Computed values

Task: estimate the DFT-r2SCAN result for the (11-20) Hg5S3Te2 surface (R3m, rhombohedral) (6.6 Å thick).
Answer: E_vac − E_CBM 4.36 eV

Q: What does DFT-PBEsol give for a 2D sheet of TiSn3S7Se (remark: doubtful)?
A: The E_vac − E_VBM is 6.44 eV.

Task: estimate the DFT-PBEsol result for a 2D sheet of SnGeTe4.
Answer: electronic density of states near the Fermi level (within about 0.4 eV) 0.635 states/eV per atom

Q: What does DFT-r2SCAN give for the (001) surface of pyrite-type SiP2 (Pa-3) (11.4 Å film)?
A: The electronic density of states near the Fermi level (within about 0.2 eV) is 0.066 states/eV per atom.